Calculated properties

LAK on r²SCAN geometries run on amorphous InGaZnO4, O vacancy holding one H (charge 0; as H on metal; the missing O was bonded to 3 In and 1 Zn; nearest metals Zn at 1.8 Å, In at 2.2 Å, In at 2.4 Å, In at 2.6 Å and Zn at 3.0 Å) (remark: not checked against measurements; a learned potential made the glass; it may ionize in a larger cell; this form is never the stable one in HSE06) finished: rms width of the whole ESR spectrum from In, Ga and H hyperfine coupling = 111.5 mT, standard deviation of the full EPR spectrum due to In, Ga and H hyperfine splittings excluding the largest-contributing nucleus = 20.8 mT, participation ratio P of the spin distribution (~170-atom cell, whole cell = 1) = 0.032
r2SCAN run on O dangling bond (backed by one Si) with added CH3 near the interface of SiO2 on Si0.75Ge0.25(001) strained to Si, a-SiO2 side of interface 1, d = 5.4 Å (remark: one site in one model; shallow levels aren't counted; a lower structure may be missing) finished: charge state stable throughout the band gap of Si0.75Ge0.25 = 0.00 e
r2SCAN run on amorphous 1:4:1 indium-gallium-zinc oxide, Ga atom (bonded to 4 O; 2.25 Å from the defect) at an O vacancy with one H 2.5 Å away (charge +1; as H on metal; the missing O was bonded to 3 Ga; the metals nearest to the vacant site are Ga at 1.8 Å, Ga at 2.2 Å, Ga at 2.3 Å, Zn at 2.8 Å and Ga at 3.1 Å) (remark: not checked against measurements; a learned potential made the glass; without the cell's charged background, about 0.2 eV higher per unit of positive charge; with the core hole its sign may differ) finished: initial-state Ga 1s core-level shift (CLS) from the mean Ga binding energy in the defect-free film = 0.26 eV, Ga 1s binding energy shift without final-state effects, relative to the same atom in the absence of the defect = -0.12 eV
rev-vdW-DF2 run on AlN(10-10) fully covered with Al–OH and N–H groups (one adsorbate per top-layer Al or N), band of the bend of OH bonded to Al (mixed with the Al-O stretch of OH bonded to Al; one mode per cell) at the reacting site after the step O-H* + SiMe3(NMe2) → O-SiMe3* + HNMe2, lateral cell size 0.9 nm² (remark: the product may have lower forms) finished: harmonic wavenumber = 713 1/cm
HSE06 run on magnesium oxide MgO, substitutional Fe on the Mg site, charge +2, spin 2, about D4h symmetry, nucleus: O with 1 Fe at 2.09 Å and 5 Mg at 2.11 to 2.16 Å, 2.09 Å from the atom with the most spin, mean of 2 alike finished: ¹⁷O Fermi contact term = -14.1 MHz, A_dip(¹⁷O) (A∥ = A_iso + 2A_dip) = -4.61 MHz, CQ(¹⁷O) = -2.04 MHz, η = 0.00, ∫(ρ↑ − ρ↓) dV over the atom's Voronoi cell = 0.137 electrons, Ns↑ − Ns↓ in the atom's PAW sphere = 0.007 electrons
PBEsol on HSE06 geometries run on rutile SnO2 (P4_2/mnm), substitutional Cr on the Sn site, charge -1, spin 3/2, about D2h symmetry, nucleus: Sn with 6 O at 2.03 to 2.09 Å, 3.68 Å from the atom with the most spin, mean of 4 alike (remark: not a gapped ground state in this method; the isotropic part lacks core polarization) finished: ¹¹⁹Sn isotropic hyperfine parameter = -114 MHz, A_dip(¹¹⁹Sn) (A∥ = A_iso + 2A_dip) = -0.90 MHz
HSE06 run on hafnon (HfSiO4), substitutional Ni on the Hf site, charge -2, spin 1, about C2v symmetry, nucleus: O with 1 Si at 1.61 Å, 1 Hf at 2.06 Å and 1 Ni at 2.13 Å, 2.13 Å from the atom with the most spin, mean of 2 alike finished: oxygen-17 hyperfine interaction tensor eigenvalue closest to zero = -11.9 MHz, ¹⁷O A-tensor eigenvalue of intermediate magnitude = -11.9 MHz, ¹⁷O HFC principal value Aii (greatest in magnitude) = -25.0 MHz, core contribution to the ¹⁷O Fermi contact term = 2.66 MHz
CCSD(T)//ωB97X-D3(BJ) run on the gas-phase dissociation GaMe2(NEtMe) → GaMe2 + NEtMe (remark: not checked against measurements) finished: bond dissociation energy at 0 K = 3.56 eV